First-principles data

When C-site Nb (NbC) in 3C-SiC [F-43m, #216] (charge state +3, Nb relaxed off-center, resembling an interstitial–vacancy pair, free-carrier scattering neglected) is calculated with r2SCAN + T-matrix and Boltzmann transport (remark: this method missed its lab check on dopants that give free carriers; the defect's scattering is probably a little low; may not be converged in the phonon mesh), the lattice thermal conductivity at 300 K (1e17 defects/cm³) is 500 W/(m K), the lattice thermal conductivity at 300 K (1e18 defects/cm³) is 466 W/(m K), the lattice thermal conductivity at 300 K (1e19 defects/cm³) is 333 W/(m K) and the lattice thermal conductivity at 300 K (1e20 defects/cm³) is 157 W/(m K).